Calculated properties

amorphous InGaZnO4 cooled from the melt at 270 K/ps, Zn atom (bonded to 4 O and 1 H; to 4 O without the defect; 1.72 Å from the defect) at an O vacancy holding two H (charge +2; as one H on metal and a hydroxyl; the missing O was bonded to 3 Zn; nearest metals Zn at 1.8 Å, Zn at 2.2 Å, Zn at 2.5 Å, Zn at 3.2 Å and In at 3.7 Å) / r2SCAN (remark: such values missed their lab check; a learned potential made the glass) / ⁶⁷Zn quadrupole coupling constant (C_Q): 12.3 MHz / η (EFG): 0.82